First-principles data

ZrTaFeRu (P4mm) was studied in r²SCAN, where its Fermi-level density of states g(EF) in the presence of SOC equals 0.50 per eV per atom and its E_coh with spin-orbit coupling equals 6.28 eV atom⁻¹.
intermetallic Mg₅GaSn₄ (P4/mmm, #123) was studied in r²SCAN, where its Fermi-level density of states g(EF) in the presence of SOC equals 0.40 per eV per atom.